Computed values

Calculations on SnAl$_2$Te (space group I$\bar{4}$2d, #122) with PBEsol yield a Debye temperature derived from elastic moduli of 252.0 K.